ZrNbCN (P4mm) was studied in r2SCAN+D3(BJ)-ATM, where its DOS within ~0.4 eV of EF equals 0.336 states/eV per atom.
Within BEEF-vdW, Sr3Mg2Al4 (C2/m) (remark: doubtful: it includes the strain energy of another functional's geometry) is found to have a formation energy of -0.13 eV atom⁻¹.
V2Sn(110) surface (I4/mmm) (6.9 Å thick film) was studied in DFT (LDA), where its DOS within ~0.2 eV of EF equals 1.489 states/eV per atom.
The (100) surface of WRh3 (Pmmn) (6.5 Å film) was studied in DFT (r2SCAN), where its average distance from each atom to its closest neighbor equals 2.604 Å, its slab thickness between the outermost nuclei equals 4.372 Å and its shortest interatomic distance equals 2.567 Å.
Within hybrid DFT (HSE06), the neutral germanium vacancy (VGe) in Ca3Au4Ge2 (C2/m) (36-atom simulation cell, with respect to the elemental phases) (remark: doubtful: it includes the strain energy of another functional's geometry) is found to have an E_f of 1.06 eV.
Within DFT (r2SCAN), the (001) surface of Pt5Ni4 (C2/m) (22.7 Å film) is found to have a γ_surf of 2.11 J m-2.
Neutral interstitial strontium (Sr_i) in SrZn3Ga9 (P-1) (26 atoms/cell) was studied in SOGGA (remark: doubtful: a label or description may not fit the structure that was computed), where its DOS within ~0.4 eV of EF equals 0.334 states/eV per atom.
Within PET-OMat-S (machine-learned potential), niobium replacing zirconium (NbZr) in Hf3ZrRh2 (P4mm) (1-in-4 replacement) is found to have a substitution energy E_sub of 0.43 eV.
Hg3Zn3Se2Te4 (Pmm2) was studied in DFT (r2SCAN), where its volume equals 29.8 Å^3/atom.
Tl3InTe2 (Cm) was studied in PET-OMAD-S (machine-learned potential), where its volume equals 33.1 Å^3/atom.
Within vdW-DF-cx, La2Y3 (R-3m) (remark: doubtful: it includes the strain energy of another functional's geometry) is found to have a formation energy of 0.03 eV atom⁻¹.
Within DFT-PBEsol, LiLaSn2 (Cmcm) is found to have a DOS within ~0.4 eV of EF of 0.301 states/eV per atom.
A neutral interstitial helium atom (He_i) in La8SiBi5 (I-4) (28-atom simulation cell, with respect to the elemental phases) was studied in DFT-PBEsol, where its E_f equals 0.94 eV.
A neutral Mg vacancy in MgCu2SbS4 (I-42m) (32-atom cell, from the pure elements) was studied in MACE-MPA-0 (machine-learned potential), where its E_f equals 2.57 eV.
When bulk Cu4Al3 (monoclinic) is measured, the band gap is 0 eV (metallic, no gap). The (11-20) surface of Cu4Al3 (R3m) (4.1 Å film) was studied in HISS, where its computed bandgap equals 0.00 eV.
LaLuB4C4 (P4/m) was studied in DFT-PBEsol, where its formation energy equals -0.43 eV atom⁻¹.